Simulation summary

formula; space group; case; method; result
trigonal Sc6FeRu8Sn3; P-31m, no. 162; widely separated impurity pair; DFT-r2SCAN; "mean density of states in a window of roughly ±0.4 eV centred on EF 0.560 states/eV per atom; spin polarisation near the Fermi level -3.99 %; net spin magnetic moment per cell 5.087 μB; max. atomic spin moment ms 2.807 μB"
hexagonal Sc3Co2Al4; P-6, no. 174; Ga dopant on an Al site (GaAl) (8-fold site), on 1 of 12 sublattice sites; DFT-r2SCAN; "mean density of states in a window of roughly ±0.4 eV centred on EF 0.478 states/eV per atom; spin polarisation near the Fermi level -6.27 %; net spin magnetic moment per cell 1.579 μB; max. atomic spin moment ms 0.751 μB"
LaScAl4; F-43m; Zr substituting for La, 25% Zr; sX-LDA; mean density of states in a window of roughly ±0.4 eV centred on EF 0.504 states/eV per atom
cubic Pd3TlH; Pm-3m, no. 221; -; WC; mean density of states in a window of roughly ±0.4 eV centred on EF 0.163 states/eV per atom
tetragonal ScZr2Al; P4/mmm, no. 123; -; WC; mean density of states in a window of roughly ±0.4 eV centred on EF 0.984 states/eV per atom
monoclinic Pt2Cu; C2/m, no. 12; Zn dopant on a Cu site (ZnCu) (next to 2 Cu and 10 Pt), dopant: Zn, 25%; DFT-HSE06; mean density of states in a window of roughly ±0.4 eV centred on EF 0.516 states/eV per atom
tetragonal SrPdMnGe2; I-4m2, no. 119; neutral antisite Mn on the Pd sublattice (MnPd), 25 atoms/cell; DFT-r2SCAN; "mean density of states in a window of roughly ±0.4 eV centred on EF 0.408 states/eV per atom; max. atomic spin moment ms 3.943 μB"
RhBi2; P-1; neutral O interstitial, 24-atom cell; DFT-r2SCAN; mean density of states in a window of roughly ±0.4 eV centred on EF 0.381 states/eV per atom
rhombohedral Pd3AuBi2Sb6; R-3, no. 148; Pb dopant on a Bi site (PbBi), on 1 of 8 sublattice sites; mBEEF; mean density of states in a window of roughly ±0.4 eV centred on EF 0.402 states/eV per atom
tetragonal U2Co2Al; P4/mbm, no. 127; Fe dopant on a Co site (FeCo), on 1 of 12 sublattice sites; r²SCAN+rVV10; mean density of states in a window of roughly ±0.4 eV centred on EF 1.724 states/eV per atom
A15 trimolybdenum silicide; -; Gd dopant on a Mo site (GdMo), on 1 of 24 sublattice sites; DFT-PBEsol; "mean density of states in a window of roughly ±0.4 eV centred on EF 0.491 states/eV per atom; spin polarisation near the Fermi level -1.86 %; net spin magnetic moment per cell 6.826 μB; max. atomic spin moment ms 6.814 μB"
trigonal NbMo3Se6Te2; P3m1, no. 156; -; vdW-DF-cx; mean density of states in a window of roughly ±0.4 eV centred on EF 0.244 states/eV per atom
Hf3V3Nb2Co4; I4/mmm; -; HSE12s; "mean density of states in a window of roughly ±0.4 eV centred on EF 0.592 states/eV per atom; spin polarisation near the Fermi level -3.82 %; max. atomic spin moment ms 1.986 μB"
rhombohedral TaIrCuNi3; R3m, no. 160; -; MS-PBEl; "mean density of states in a window of roughly ±0.4 eV centred on EF 0.900 states/eV per atom; excess enthalpy over a mechanical mixture of F-43m TaIrCu4 and F-43m TaIrNi4 15.93 meV per atom"
orthorhombic Ta2WVS8; Pmm2, no. 25; -; HSE06+D3(BJ); "mean density of states in a window of roughly ±0.4 eV centred on EF 0.161 states/eV per atom; spin polarisation near the Fermi level -2.40 %; max. atomic spin moment ms 1.546 μB"
cubic TiV2Ir; F-43m, no. 216; neutral antisite Ti on the vanadium sublattice (Ti_V) (next to 4 Ir and 4 V), 32 atoms/cell; r²SCAN+D3(BJ); mean density of states in a window of roughly ±0.4 eV centred on EF 0.856 states/eV per atom